When the fluorine–gallium complex (F_{O}–Ga_{Zr}) in m-zirconium oxide (charge +1, spin 1/2, on the O site with 3 Zr at a mean 2.09 Å, about C1 symmetry, nucleus: O with 3 Zr at 2.04 to 2.19 Å, 2.8 Å from the atom with the most spin) is calculated with HSE06 (remark: a lower, rearranged state exists), the ¹⁷O hyperfine coupling (Axx + Ayy + Azz)/3 is -6.54 MHz, the ¹⁷O anisotropic hfi parameter (A∥ − a)/2 is -5.68 MHz, the spin-up minus spin-down electron count in the atom's Voronoi cell is 0.031 electrons, the site-projected net spin of s character (PAW sphere) is 0.001 electrons and the integrated p spin density inside the atomic PAW sphere is 0.029 electrons. We ran DD-PBE0 on HSE06 geometries on Ru on Al's site in α-Al2O3 (R-3c) (charge 0, spin 1/2, about C3 symmetry, nucleus: O with 4 Al at 1.84 to 1.99 Å, 4.38 Å from the atom with the most spin, mean of 3 alike) and found that its ¹⁷O hyperfine coupling (Axx + Ayy + Azz)/3 is -1.25 MHz, its ¹⁷O anisotropic hfi parameter (A∥ − a)/2 is -0.34 MHz, its quadrupolar coupling constant χ of oxygen-17 is 2.25 MHz and its spin-up minus spin-down electron count in the atom's Voronoi cell is 0.001 electrons. When the aluminum–tantalum complex (Al_{Hf}–Ta_{Hf}) in monoclinic hafnium dioxide (charge -1, spin 1/2, about C1 symmetry, nucleus: O with 1 Ta at 2.02 Å and 2 Hf at 2.09 to 2.12 Å, 2.02 Å from the atom with the most spin) is calculated with r2SCAN on HSE06 geometries (remark: in a test radical the isotropic part was over 25% off the all-electron value), the ¹⁷O hyperfine coupling (Axx + Ayy + Azz)/3 is 0.27 MHz and the ¹⁷O anisotropic hfi parameter (A∥ − a)/2 is -2.71 MHz.